First-principles data

In3TeSeS2 (space group P1, #1) was studied in MS0, where its electronic density of states near the Fermi level (within about 0.4 eV) equals 0.209 states/eV per atom.
Al5SeP4 (space group R-3m) was studied in HSE06, where its theoretical energy band gap equals 0.00 eV.